| Crystal | System | Method | Remark | Result |
|---|---|---|---|---|
| HfO₂ (polar orthorhombic, No. 29) doped with Gd and Ta on 12.5% and 12.5% of the cation sites respectively | at zero stress, one Hf₂₄Gd₄Ta₄O₆₄ SQS realization, spatially uniform switching, roles of polar and spacer layers exchanged | r2SCAN meta-GGA | not checked against measurements; another path to the same state is lower | switching barrier 40.7 meV per formula unit |
| amorphous-phase HfSiO₄ | reaction Hf-O + H2 → Hf-H + H-O of one molecule with one Hf-O bond, for one 2.1 Å Hf–O bond chosen for its low-energy transition state, attacked Hf coordinated by 5 O, leaving O by 3 Hf, Hf–O–Hf angles 97° and 108° to that bond | rev-vdW-DF2 on r2SCAN+rVV10 geometries | not checked against measurements; a learned potential made the glass; the search is unsure in glasses with a metal | energy of the molecule beside the bond before it reacts (relative to the free gas and the empty glass) 0.00 eV |